## ordered AuBr$_{1.5}$Cl$_{0.5}$ in Pm, at 8 GPa
DFT (LDA) results
remark: without LO-TO splitting
maximum zone-center phonon frequency (no LO-TO splitting): 269 1/cm

## RhSi$_2$ in I4/mcm
DFT-r2SCAN results
lattice parameter a: 5.618 Å
c-axis length: 5.337 Å
mass density: 6.273 g/cc
average nearest-neighbor distance: 2.422 Å
average distance d$_{avg}$ from Rh to the 10 nearest atoms: 2.552 Å

## Heusler Co$_2$MnSb in Fm$\bar{3}$m, at 6 GPa
r2SCAN+SOC results
near-Fermi-level density of states (DOS, window half-width ≈ 0.2 eV): 0.184 states/eV per atom
highest spin moment of any atom: 3.611 Bohr magnetons
maximum absolute site-resolved orbital moment m$_{orb}$: 0.038 Bohr magnetons

## ordered Sn$_{0.25}$Si$_{0.375}$Ge$_{0.375}$ in Cm
DFT (LDA) results
remark: doubtful: it includes the strain energy of another functional's geometry
formation energy per atom: 0.1 eV atom⁻¹